* H$_3$PO$_4$-mediated Si–N bond cleavage in the Si(NHSiH$_3$)$_2$(NH$_2$)-NH$_2$ cluster model of SiN_x in water, 3 further explicit waters, etchant at 1 mol/L, an alternative to the lowest path found, associative path: r2SCAN-D4/SMD//B3LYP-D4 (remark: this method missed its lab check; rough, as a constrained structure stands in for a saddle; ωB97M-V's Si-N barriers are far below those from measured etch rates) Gibbs energy of activation at 25 °C taken as the largest increase from the reactants or any preceding minimum 28.2 kJ mol⁻¹
* OH⁻-mediated Si–N bond breaking in the Si(NHSiH$_3$)$_2$(OH)-NHSiH$_3$ cluster model of silicon nitride in water, 3 further explicit waters, etchant at 1 mol/L, associative path: PBE0-D3(BJ)/SMD//B3LYP-D4 (remark: this method missed its lab check; ωB97M-V's Si-N barriers are far below those from measured etch rates) Gibbs energy of activation at 25 °C taken as the largest increase from the reactants or any preceding minimum 65.4 kJ mol⁻¹, log10 of the Eyring rate constant per bond (s⁻¹) at 25 °C and 1 M etchant 1.3
* wet-chemical oxidation of the Ge-H bond in a Ge(SiH$_3$)$_2$F-H cluster representing SiGe by aqueous HO$_2$⁻, 3 further explicit waters, etchant at 1 mol/L, multistep oxidation: LC-ωPBE-D3(BJ)/SMD//B3LYP-D4 (remark: this method missed its lab check; ωB97M-V's barriers for Ge and SiGe are far above those from measured etch rates) Gibbs energy of activation at 25 °C taken as the largest increase from the reactants or any preceding minimum 139.2 kJ mol⁻¹, log10 of the Eyring rate constant per bond (s⁻¹) at 25 °C and 1 M etchant -11.6
* NH$_3$-assisted hydrolysis of the Si–N bond in the silicon nitride cluster model Si(NH$_2$)$_3$-NH$_2$ in aqueous solution, 3 further explicit waters, etchant at 1 mol/L, an alternative to the lowest path found, associative path: ωB97M-V/C-PCM//B3LYP-D4 (remark: this method missed its lab check; ωB97M-V's Si-N barriers are far below those from measured etch rates) Gibbs energy of activation at 25 °C taken as the largest increase from the reactants or any preceding minimum 77.6 kJ mol⁻¹
* the aqueous oxidation of the Ge-Si bond of Ge(SiH3)(OH)2-SiH3 (a cluster model of SiGe) by peracetic acid with HF, 3 further explicit waters, etchant at 1 mol/L, its parts already together, multistep oxidation: LC-ωPBE-D3(BJ)/SMD//B3LYP-D4 (remark: this method missed its lab check; ωB97M-V's barriers for Ge and SiGe are far above those from measured etch rates) Gibbs energy of activation at 25 °C taken as the largest increase from the reactants or any preceding minimum 87.2 kJ mol⁻¹, decadic logarithm of the Eyring–Polanyi rate per bond in s⁻¹ at 25 °C with the pre-formed etchant complex at 1 mol dm⁻³ -2.5
* HCl-induced splitting of Ga(OH)F(H$_2$O)-OGa(OH)$_2$(H$_2$O) (Ga$_2$O$_3$ model cluster) at its Ga–O bond under aqueous conditions, 3 further explicit waters, etchant at 1 mol/L, its parts already together, a path on which the metal first binds the new group: PBE0-D3(BJ)/SMD//B3LYP-D4 (remark: this method missed its lab check; the metal has fewer neighbors than in many solids, so may react far more easily than its film; the metal may hold too few waters; ωB97M-V's barriers on metals are below measured ones; forms with a further bridge, which can be much lower, were left out) Gibbs energy of activation at 25 °C taken as the largest increase from the reactants or any preceding minimum 43.7 kJ mol⁻¹, decadic logarithm of the Eyring–Polanyi rate per bond in s⁻¹ at 25 °C with the pre-formed etchant complex at 1 mol dm⁻³ 5.1
* aqueous cleavage of the Zn-O bond of Zn(OH)(H2O)2-OGa(OH)2(H2O) (a cluster model of an oxide of In, Ga, Zn or Sn, such as IGZO or ITO) by F⁻, 3 further explicit waters, etchant at 1 mol/L, a path on which the metal first binds the new group: ωB97M-V/SMD//B3LYP-D4 (remark: this method missed its lab check; the metal has fewer neighbors than in many solids, so may react far more easily than its film; the metal may hold too few waters; ωB97M-V's barriers on metals are below measured ones; forms with a further bridge, which can be much lower, were left out) Gibbs energy of activation at 25 °C taken as the largest increase from the reactants or any preceding minimum 29.5 kJ mol⁻¹, log10 of the Eyring rate constant per bond (s⁻¹) at 25 °C and 1 M etchant 7.6
* aqueous cleavage of the Si-O bond of Si(OH)2-O in the ring Si(OH)2O(Si(OH)2O) (a cluster model of strained SiO2) by F⁻, 3 further explicit waters, etchant at 1 mol/L, associative path: ωB97M-V/C-PCM//B3LYP-D4 (remark: this method missed its lab check) Gibbs energy of activation at 25 °C taken as the largest increase from the reactants or any preceding minimum 20.1 kJ mol⁻¹, log10 of the Eyring rate constant per bond (s⁻¹) at 25 °C and 1 M etchant 9.3
* the aqueous cleavage of the Ge-H bond of Ge(GeH3)3-H (a cluster model of germanium) by OH⁻, 3 further explicit waters, etchant at 1 mol/L, direct path with no adduct: ωB97M-V/C-PCM//B3LYP-D4 (remark: this method missed its lab check; rough, as its top isn't a saddle; ωB97M-V's barriers for Ge and SiGe are far above those from measured etch rates) Gibbs energy of activation at 25 °C taken as the largest increase from the reactants or any preceding minimum 136.8 kJ mol⁻¹, log10 of the Eyring rate constant per bond (s⁻¹) at 25 °C and 1 M etchant -11.2
* the aqueous cleavage of the Ge-Ge bond of Ge(OH)3-GeH3 (a cluster model of germanium) by HF, 3 further explicit waters, etchant at 1 mol/L, an alternative to the lowest path found, associative path: PBE0-D3(BJ)/SMD//B3LYP-D4 (remark: this method missed its lab check; ωB97M-V's barriers for Ge and SiGe are far above those from measured etch rates) Gibbs energy of activation at 25 °C taken as the largest increase from the reactants or any preceding minimum 159.3 kJ mol⁻¹
* the aqueous oxidation of the In-As bond of InCl2(H2O)-AsH2 (a cluster model of InAs) by H2O2, 3 further explicit waters, etchant at 1 mol/L, multistep oxidation: ωB97M-V/SMD//B3LYP-D4 (remark: this method missed its lab check; B3LYP-D4 and ωB97M-V disagree, so the saddle may be misplaced; probably too high, as this functional overestimates saddles with a long O-O bond; the metal has fewer neighbors than in many solids, so may react far more easily than its film; the metal may hold too few waters; ωB97M-V's barriers on metals are below measured ones) Gibbs energy of activation at 25 °C taken as the largest increase from the reactants or any preceding minimum 116.6 kJ mol⁻¹, log10 of the Eyring rate constant per bond (s⁻¹) at 25 °C and 1 M etchant -7.6
* aqueous-phase hydrolysis of the Ge-Si linkage by water in the GeH(SiH$_3$)F-SiH$_3$ cluster representing SiGe, 3 further explicit waters, in pure water, an alternative to the lowest path found, direct path with no adduct: PBE0-D3(BJ)/SMD//B3LYP-D4 (remark: this method missed its lab check; ωB97M-V's barriers for Ge and SiGe are far above those from measured etch rates) Gibbs energy of activation at 25 °C taken as the largest increase from the reactants or any preceding minimum 161.2 kJ mol⁻¹